Calculated properties

Calculations on Sc replacing Si (ScSi) in tetragonal WSi$_{2}$ [I4/mmm] with optB86b-vdW on r²SCAN geometries (remark: not checked against measurements; may not be converged with the cell's size) yield a solution energy of Sc relative to bulk Sc and bulk Si of 1.02 eV.

With DD-PBE0 on r²SCAN geometries, we obtain for an added Nb atom in a-Si$_{3}$N$_{4}$ (charge +3, Fermi level at mid-gap, mean over cells' lowest sites) (remark: not checked against measurements; a learned potential made the glass; the guest binds to a flaw of the glass in some cells) a solution energy relative to a free Nb atom of -3.69 eV.

Calculations on Re replacing Ti (ReTi) in rutile TiO$_{2}$ (net spin 1 μB at charge +2 and 2 μB at charge +1, in a metastable form at charge +1) with HSE06 (remark: depends on the cell's size; such values missed their lab check) yield a reorganisation energy λ for q = +2, starting at the q = +1 equilibrium geometry of 0.89 eV, a Huang-Rhys parameter for charge state +2, from the relaxed geometry of charge state +1 of 19, an effective mode energy in charge state +2, one-dimensional +2/+1 configuration coordinate of 39 meV, a reorganisation energy λ for q = +1, starting at the q = +2 equilibrium geometry of 0.84 eV, a Huang-Rhys parameter for charge state +1, from the relaxed geometry of charge state +2 of 19 and an effective mode energy in charge state +1, one-dimensional +2/+1 configuration coordinate of 37 meV.

Calculations on the etch step (*Ge)SiH2F → *GeH + SiHF(g) (SiHF leaving) on Ge(111) with a single hydrogen atom chemisorbed on each first-layer germanium atom (1.25 nm² cell) with HSE06-D3(BJ)//r²SCAN+rVV10 (remark: r2SCAN+rVV10 missed its lab check on desorption) yield a net energy change of the reaction ending in isolated products of 2.70 eV.

With RPBE, we obtain for diffusive transport of titanium along the Rh(111)/TiN(111) coincidence interface (TiN terminated by N) (matched at 16:13 surface cells, rotated by 13.9°, TiN strained by -0.4% and -0.4%) (remark: the same calculation in r2SCAN missed its lab check; an idealized interface) a diffusion barrier of the Ti_RhV_Rh pair along [$\bar{1}$01] of 1.79 eV and a diffusion barrier of the Ti_RhV_Rh pair along [1$\bar{2}$1] of 1.79 eV.

With DD-PBE0 on HSE06 geometries, we obtain for Al on Zr's site next to W on Hf's site in HfZrO4 [Pc] (polar orthorhombic phase, Hf and Zr in alternate (001) planes, charge -1, spin 1, about C1 symmetry) a net unpaired spin on all aluminum atoms combined of 0.01 electrons, a net unpaired spin on all hafnium atoms combined of 0.03 electrons, a net unpaired spin on all oxygen atoms combined of 0.41 electrons, a net unpaired spin on all tungsten atoms combined of 1.51 electrons and a net unpaired spin on all zirconium atoms combined of 0.05 electrons.

Calculations on polar orthorhombic (Pca21) ZrO2 with Er on 6.25% of the cation sites and compensating vacancies on 1.56% of the O sites ((001) film at -2% biaxial strain, one quasi-random Zr30Er2O63 cell, lowest unconstrained path found for polarization reversal in 32 formula units) with LDA (remark: not checked against measurements) yield an energy barrier for polarization reversal of 16.8 meV per formula unit.

With rev-vdW-DF2, we obtain for the reaction 1/2 [Cu(Me-amd)]2(g) + 1/8 O2(g) → Cu(s) + 3/4 HMe-amd(g) + 1/4 CH3NC(CH3)NCO(g) (HMe-amd: N,N'-dimethylacetamidine, Me-amd: N,N'-dimethylacetamidinate) (remark: this method missed its lab check, putting depositions too far uphill) an electronic reaction energy ΔE$_{r}$ of -0.80 eV, a Gibbs free energy change at 200 °C for gaseous reactants and products each at 1 bar of -1.18 eV, a Gibbs free energy change at 300 °C for gaseous reactants and products each at 1 bar of -1.26 eV and a Gibbs free energy change at 400 °C for gaseous reactants and products each at 1 bar of -1.34 eV.